Simulation summary

H-covered InN(0001) surface, reaction GaCH3(g) + H* → GaH(CH3)* (insertion in a surface bond) at a surface In atom, H on 3 of every 4 surface atoms, 1.30 nm² slab cell; r2SCAN+rVV10; Ga-In distance at the transition state (a bond that the reaction forms): 2.89 Å; Ga-H distance at the transition state (a bond that the reaction forms): 1.57 Å; In-H distance at the transition state (a bond that the reaction breaks): 3.08 Å; lower bound on the transition state's imaginary frequency: 131 cm-1